monoclinic HfO₂, Sn_Hf-Cuᵢ pair / DFT-HSE06 (remark: some electrons of Sn_Hf–Cu_i(-3) may be the host's own; the host may rearrange around Sn_Hf–Cu_i(-3); shallow levels aren't counted) / lowest stable charge state: -3 e
monoclinic ZrO2 [P21/c], Si on Zr's site next to Si on Zr's site / DFT-HSE06 (remark: some electrons of Si_Zr–Si_Zr(-2) may be the host's own; shallow levels aren't counted) / lowest stable charge state: -2 e